crystal; symmetry; system; theory; remark; surface energy per unit area [J/m^2]
Ge(SeO3)2; Pa-3; (201) surface; r²SCAN+rVV10; -; 1.02
HgBeTe2; #122; (114) face; r²SCAN+rVV10; -; 0.50
TiTa3Si2; Cmmm; (001) surface; r²SCAN; -; 2.71
Y3C2; #12; (10-1) face; r²SCAN; -; 1.11
CsY3Te4; #160; (0001) face, differently terminated; r²SCAN+rVV10; -; 0.59
CuBe2GaTe4; #82; (110) face; r²SCAN+rVV10; may be polar; 0.60
Ga7Al8SbAs16; #160; (10-11) face; r²SCAN; -; 0.75
As15Te2S16Br15; #1; (102) face; r²SCAN+rVV10; -; 0.15